When chlorine at the oxygen position adjacent to scandium at the zirconium position in monoclinic ZrO₂ (space group P2₁/c, #14) (charge +1, spin 1/2, on the O site with 3 Zr at a mean 2.09 Å, about C1 symmetry, nucleus: Zr with 7 O at 2.06 to 2.26 Å, 2.26 Å from the atom with the most spin) is calculated with r²SCAN on HSE06 geometries (remark: this charge is never the stable one), the e²qQ/h (⁹¹Zr) is -27.4 MHz and the atomic spin population (Voronoi partitioning) is -0.008 electrons.